DFT results

| Compound | Symmetry | Method | Result |
|---|---|---|---|
| ErCu₄Cd | F-43m | r2SCAN meta-GGA | principal plasma energy ratio ħω_p,mid/ħω_p,max 1; fraction of incident solar radiation absorbed by a flat surface 38 %; T_vis (daylight, 10 nm thick film) 23 %; plasmonic figure of merit −ε′/ε″ at 800 nm 0.00; reflectance at 800 nm 56 %; polarization contrast in reflectance at 800 nm 0 points |
| Bi4Sb3Te | Pm | r2SCAN+rVV10 | principal plasma energy ratio ħω_p,mid/ħω_p,max 0.78; fraction of incident solar radiation absorbed by a flat surface 18 %; T_vis (daylight, 10 nm thick film) 14 %; plasmonic figure of merit −ε′/ε″ at 633 nm 1.53; reflectance at 633 nm 85 %; polarization contrast in reflectance at 633 nm 3 points |
| ScNi₅ | P6/mmm | r2SCAN meta-GGA | principal plasma energy ratio ħω_p,mid/ħω_p,max 0.86; fraction of incident solar radiation absorbed by a flat surface 34 %; T_vis (daylight, 10 nm thick film) 21 %; plasmonic figure of merit −ε′/ε″ at 633 nm 0.26; reflectance at 633 nm 62 %; polarization contrast in reflectance at 633 nm 6 points |
| HfGe₂ | Cmcm | r2SCAN meta-GGA | principal plasma energy ratio ħω_p,mid/ħω_p,max 0.98; fraction of incident solar radiation absorbed by a flat surface 42 %; T_vis (daylight, 10 nm thick film) 18 %; plasmonic figure of merit −ε′/ε″ at 633 nm 0.00; reflectance at 633 nm 57 %; polarization contrast in reflectance at 633 nm 7 points |